Calculated properties

Formula, Symmetry, Theory, Remark, Formation energy referenced to the I-42m phases of Au2ZnSiTe4 and Ag2ZnSiTe4 [meV atom⁻¹]
AgAuZnSiTe4, I-4, r²SCAN+D3(BJ), doubtful: it includes the strain energy of another functional's geometry, 1.308